Within r²SCAN, Nb31VGe15B (#8) is found to have an E_compound − E_competing phases of 23 meV/atom and a DOS at the Fermi level of 0.36 per eV per atom.
TlInCl2 (Fm-3m) was studied in r2SCAN+rVV10 (remark: with spin-orbit coupling), where its E_compound − E_competing phases equals 51 meV/atom.
HfAs2O7 (#5) was studied in r²SCAN, where its E_compound − E_competing phases equals 8 meV/atom.
Within r²SCAN, Zr5Cd4SnB8 (#156) is found to have an E_compound − E_competing phases of 61 meV/atom and a DOS at the Fermi level of 0.22 per eV per atom.
HgIn4Ge4Si5As6 (#9) was studied in r²SCAN, where its E_compound − E_competing phases equals 97 meV/atom.
Ta4Nb4Ge3C6 (#187) was studied in r²SCAN (remark: with spin-orbit coupling), where its E_compound − E_competing phases equals 31 meV/atom.
Within r²SCAN, CsBa3Ir6O19 (#146) (remark: with spin-orbit coupling) is found to have an E_compound − E_competing phases of 32 meV/atom.
Within r²SCAN, Pt3Ga2Si4 (#127) (remark: with spin-orbit coupling) is found to have an E_compound − E_competing phases of 42 meV/atom.
Within r²SCAN, PbYO (P4/nmm) is found to have an E_compound − E_competing phases of 6 meV/atom and a DOS at the Fermi level of 0.18 per eV per atom.
Within r2SCAN+rVV10, ordered CaMg0.5Cd0.5S2 (#10) is found to have an E_compound − E_competing phases of 41 meV/atom.
Within r2SCAN+rVV10, Mg4Rh7Sb6 (#229) is found to have an E_compound − E_competing phases of 34 meV/atom and a DOS at the Fermi level of 0.26 per eV per atom.
Within r²SCAN, SrB2O3F2 (#14) is found to have an E_compound − E_competing phases of 8 meV/atom.
Within r2SCANh, Ba7CuNb16O48 (#6) is found to have an E_compound − E_competing phases of 16 meV/atom.
Within r2SCAN+rVV10, K7Hg4TlTe4 (#215) (remark: with spin-orbit coupling) is found to have an E_compound − E_competing phases of 31 meV/atom.
BeGeSi29N40 (#6) was studied in r²SCAN, where its E_compound − E_competing phases equals 40 meV/atom.
HgGaS2Cl (Pmn21) was studied in r2SCAN+rVV10, where its E_compound − E_competing phases equals 28 meV/atom.
Within r2SCAN+U, Ni17Rh2O20 (#2) is found to have an E_compound − E_competing phases of 35 meV/atom.
Within r²SCAN, Ta2Co5Ir (#123) is found to have an E_compound − E_competing phases of 26 meV/atom and a DOS at the Fermi level of 0.48 per eV per atom.
Sr3Th3F16 (P31m) was studied in r2SCAN+rVV10 (remark: with spin-orbit coupling), where its E_compound − E_competing phases equals 81 meV/atom.
Within r²SCAN, Bi2O3 (#86) is found to have an E_compound − E_competing phases of 15 meV/atom.
Within r²SCAN, Ba4Al6O12(O2) (#160) is found to have an E_compound − E_competing phases of 17 meV/atom.
Within r2SCAN+D4, HfMo6S14Cl12 (#12) is found to have an E_compound − E_competing phases of -5 meV/atom.
Sc7HfW11SbO48 (P1) was studied in r²SCAN, where its E_compound − E_competing phases equals 32 meV/atom.
B3AsO6 (#19) was studied in r²SCAN, where its E_compound − E_competing phases equals 20 meV/atom.
Within r2SCAN+rVV10, HgSc2F6 (#227) (remark: with spin-orbit coupling) is found to have an E_compound − E_competing phases of 74 meV/atom.
Within r2SCAN+rVV10, NaSn2Sb2 (#166) is found to have an E_compound − E_competing phases of -6 meV/atom and a DOS at the Fermi level of 0.42 per eV per atom.
Within r²SCAN, TiNiRh2 (#63) is found to have an E_compound − E_competing phases of 30 meV/atom.
Within r²SCAN, Mo2N (#63) is found to have an E_compound − E_competing phases of 15 meV/atom and a DOS at the Fermi level of 0.58 per eV per atom.
Within r²SCAN, Ti5C4Bi (P63/mmc) (remark: with spin-orbit coupling) is found to have an E_compound − E_competing phases of 73 meV/atom.
Within r2SCAN+rVV10, Cs2PbC14Bi6 (#6) is found to have an E_compound − E_competing phases of 48 meV/atom and a DOS at the Fermi level of 0.12 per eV per atom.
Cs2AuTi9N12 (#2) was studied in r²SCAN (remark: with spin-orbit coupling), where its E_compound − E_competing phases equals 62 meV/atom.
Within r2SCAN+rVV10, LiPd2ScTe2 (R-3m) (remark: with spin-orbit coupling) is found to have an E_compound − E_competing phases of 81 meV/atom.